First-principles data

* gas-phase protolysis MoO2(acac)2 + HCOOH → MoO2(HCOO)(acac) + Hacac, Hacac: acetylacetone (enol), acac: acetylacetonate: PBE0-D3(BJ)//ωB97X-D3(BJ) (remark: the same calculation in ωB97M-V missed its lab check on transition metals' reaction enthalpies) ΔrH(298 K) 19.2 kJ/mol